Ge [Fd$\bar{3}$m], Te replacing Ge at a full screw dislocation, Burgers vector 1/2⟨110⟩, line along ⟨110⟩, core structure: glide set, reconstructed with a double period, one defect per 16.1 Å of line
functional: r2SCAN meta-GGA
remark: not checked against measurements
transition level above the bulk valence band (+2/+1, in the bulk): 0.32 eV

Si [Fd$\bar{3}$m], Ir substituting for Si at the 90° Shockley partial, Burgers vector 1/6⟨112⟩, line along ⟨110⟩, glide plane (111), core structure: glide set, with the double-period reconstruction, one defect per 15.4 Å of line
functional: r2SCAN meta-GGA
remark: not checked against measurements
transition level above the bulk valence band (0/-1, at the core): 0.13 eV
transition level above the bulk valence band (+1/0, in the bulk): 0.45 eV
transition level above the bulk valence band (0/-1, in the bulk): 0.76 eV

GaAs [F-43m], Ge on As's site at the Ga core of the 90° Shockley partial, Burgers vector 1/6⟨112⟩, line along ⟨110⟩, glide plane (111), core structure: glide set, with the double-period reconstruction, one defect per 16.0 Å of line
functional: r2SCAN meta-GGA
remark: not checked against measurements; includes the potential of a charged line, which depends on the cell
transition level above the bulk valence band (+1/-1, at the core): 0.51 eV

GaN [P6$_3$mc], Cu substituting for Ga at an undissociated basal screw dislocation, Burgers vector 1/3⟨11-20⟩, line along ⟨11-20⟩, core structure: shuffle set, in the middle of a six-membered ring, one defect per 12.7 Å of line
functional: r2SCAN meta-GGA
remark: not checked against measurements
transition level above the bulk valence band (0/-1, at the core): 0.87 eV
transition level above the bulk valence band (+1/0, in the bulk): 0.18 eV
transition level above the bulk valence band (0/-1, in the bulk): 0.94 eV
transition level above the bulk valence band (-1/-2, in the bulk): 2.28 eV

ZnO [P6$_3$mc], N substituting for O at an undissociated basal screw dislocation, Burgers vector 1/3⟨11-20⟩, line along ⟨11-20⟩, core structure: shuffle set, in the middle of a six-membered ring, one defect per 12.9 Å of line
functional: r2SCAN meta-GGA
remark: not checked against measurements
transition level above the bulk valence band (0/-1, at the core): 0.96 eV
transition level above the bulk valence band (0/-1, in the bulk): 0.64 eV